First-principles data

formula	symmetry	system	functional	remark	result
Ag	-	(111)-oriented film, about 9 Å thick, with copper in place of the outermost silver	WC	-	DOS within ~0.2 eV of E_F 0.303 states/eV per atom
trigonal C₂SiW	P3m1	(112̄0) slab, film thickness 6.2 Å	GGA-PBE	-	DOS within ~0.2 eV of E_F 0.279 states/eV per atom
tetragonal LaC2	I4/mmm	(110) surface, 11.0 Å film	GGA-PBE	-	DOS within ~0.2 eV of E_F 0.368 states/eV per atom
face-centered cubic Pd	-	(111) slab, film thickness 13.4 Å	GGA-PBE	-	DOS within ~0.2 eV of E_F 2.218 states/eV per atom
hcp Ru	P6₃/mmc	(0001) slab, film thickness 6.4 Å	GGA-PBEsol	-	DOS within ~0.2 eV of E_F 0.914 states/eV per atom
IrIn2	Fddd	(010) surface, 5.0 Å film	GGA-PBE	-	DOS within ~0.2 eV of E_F 0.536 states/eV per atom
fluorite-type CoSi₂	-	(111) slab, film thickness 18.6 Å	GGA-PBEsol	-	DOS within ~0.2 eV of E_F 0.493 states/eV per atom
cubic NiO	Fm3̄m	(001) slab, film thickness 8.4 Å	vdW-DF-cx	not the ground state	DOS within ~0.2 eV of E_F 0.825 states/eV per atom; maximum local spin moment 1.315 μ_B
CuSe2	Pnnm	(100) surface, 12.4 Å film	DFT-LDA	-	DOS within ~0.2 eV of E_F 0.467 states/eV per atom
NaBi	P4/mmm	(110) surface, 4.9 Å film	GGA-PBE	-	DOS within ~0.2 eV of E_F 0.338 states/eV per atom
trigonal Co₂Pd	P3̄m1	(112̄0) slab, film thickness 6.6 Å	RPBE	-	DOS within ~0.2 eV of E_F 1.051 states/eV per atom; spin polarization near E_F -68.53 %; maximum local spin moment 2.002 μ_B
orthorhombic C₄CoSc₃	Immm	-	DFT-LDA	-	DOS within ~0.2 eV of E_F 0.398 states/eV per atom
orthorhombic GeNi₂Si	Pmc2₁	-	DFT-LDA	-	DOS within ~0.2 eV of E_F 0.274 states/eV per atom
cubic Ag₂CdLi	Fm3̄m	(110) slab, film thickness 9.1 Å	PBEsol+D3(BJ)	doubtful	DOS within ~0.2 eV of E_F 0.417 states/eV per atom
VTiSi2	Cmmm	(010) surface, 6.3 Å film	GGA-PBEsol	-	DOS within ~0.2 eV of E_F 0.802 states/eV per atom; spin polarization near E_F -8.72 %; maximum local spin moment 0.670 μ_B
bcc Fe	Im-3m	(111) surface, 14.6 Å film	GGA-PBE	-	DOS within ~0.2 eV of E_F 1.089 states/eV per atom; spin polarization near E_F 27.05 %; maximum local spin moment 2.699 μ_B
Ta2WSi6	C222	(001) surface, 19.6 Å film	AM05	-	DOS within ~0.2 eV of E_F 0.494 states/eV per atom
Cu3Au-type Au₃Li	-	(111) slab, film thickness 6.9 Å	GGA-PBE	doubtful	DOS within ~0.2 eV of E_F 0.430 states/eV per atom
TiAl2	-	(010) film, about 12 Å thick, with Si for the outermost Al	GGA-PBE	-	DOS within ~0.2 eV of E_F 0.559 states/eV per atom
face-centered cubic Au	-	(111) slab, film thickness 7.1 Å	PBE+SOC	-	DOS within ~0.2 eV of E_F 0.328 states/eV per atom
CHf	-	(001)-oriented film, about 12 Å thick, with tungsten in place of the outermost hafnium	GGA-PBEsol	-	DOS within ~0.2 eV of E_F 0.535 states/eV per atom
Hf3Ge2	P4/mbm	(100) surface, 10.6 Å film	GGA-PBE	-	DOS within ~0.2 eV of E_F 0.808 states/eV per atom
tetragonal CuO₂Sn	P4mm	nanosheet, layer count 1	DFT-LDA	doubtful	DOS within ~0.2 eV of E_F 0.243 states/eV per atom
tetragonal Si₂W	-	(110) slab, film thickness 9.1 Å	GGA-PBE	-	DOS within ~0.2 eV of E_F 0.479 states/eV per atom
orthorhombic B₂CoNi	Amm2	-	GGA-PBE	-	DOS within ~0.2 eV of E_F 0.512 states/eV per atom; ⟨v_F⟩ 3.304 10⁵ m/s
orthorhombic Ge₂PdPt	Pmn2₁	-	GGA-PBE	-	DOS within ~0.2 eV of E_F 0.284 states/eV per atom
Cu3Sn	P63/mmc	(0001) surface, 8.6 Å film	GGA-PBEsol	-	DOS within ~0.2 eV of E_F 0.285 states/eV per atom
Mg3Cd	-	(0001) film, about 10 Å thick, with Pb for the outermost Cd	GGA-PBE	doubtful	DOS within ~0.2 eV of E_F 0.413 states/eV per atom
monoclinic CoSe₄V₂	C2/m	(010) slab, film thickness 5.0 Å	r²SCAN	-	DOS within ~0.2 eV of E_F 0.291 states/eV per atom; spin polarization near E_F 19.67 %; maximum local spin moment 1.645 μ_B
orthorhombic Si₄TaTi	Amm2	(010) slab, film thickness 7.1 Å	GGA-PBE	-	DOS within ~0.2 eV of E_F 0.447 states/eV per atom
tetragonal Mo₂W	I4/mmm	(110) slab, film thickness 11.1 Å	optB88-vdW	-	DOS within ~0.2 eV of E_F 0.772 states/eV per atom
bcc Ta	-	-	DFT-LDA	-	DOS within ~0.2 eV of E_F 1.375 states/eV per atom; ⟨v_F⟩ 5.854 10⁵ m/s